Calculated properties

At the PBEsol on HSE06 geometries level, N on O's site next to Sc on Hf's site in HfZrO4 in Pc (polar orthorhombic phase, Hf and Zr in alternate (001) planes, charge +1, spin 1/2, on the O site with 2 Hf and 1 Zr at a mean 2.11 Å, about C1 symmetry, nucleus: Sc with 6 O at 2.00 to 2.27 Å and 1 N at 2.08 Å, part of the defect, 2.08 Å from the atom with the most spin) (remark: transition-metal guests' couplings missed their lab check) shows an isotropic ⁴⁵Sc hyperfine coupling constant A_iso of -7.78 MHz and an anisotropic hyperfine constant b of ⁴⁵Sc (A∥ = a + 2b) of 3.49 MHz.
At the DD-PBE0 on HSE06 geometries level, the beryllium–scandium complex (Be_Si–Sc_Si) in 4H-SiC in P6₃mc, #186 (4H polytype, charge 0, spin 1/2, on the quasi-cubic site of Si and the quasi-cubic site of Si, about C1 symmetry, nucleus: Sc with 5 C at 2.12 to 2.91 Å, part of the defect, 3.79 Å from the atom with the most spin) (remark: transition-metal guests' couplings missed their lab check) shows an isotropic ⁴⁵Sc hyperfine coupling constant A_iso of 15.6 MHz and an anisotropic hyperfine constant b of ⁴⁵Sc (A∥ = a + 2b) of 10.9 MHz.
At the r2SCAN on HSE06 geometries level, the scandium–tantalum complex (Sc_Hf–Ta_Hf) in monoclinic HfO₂ (charge -1, spin 1/2, about C1 symmetry, nucleus: Sc with 7 O at 2.06 to 2.34 Å, part of the defect, 3.25 Å from the atom with the most spin) (remark: transition-metal guests' couplings missed their lab check) shows an isotropic ⁴⁵Sc hyperfine coupling constant A_iso of 3.66 MHz and an anisotropic hyperfine constant b of ⁴⁵Sc (A∥ = a + 2b) of 0.46 MHz.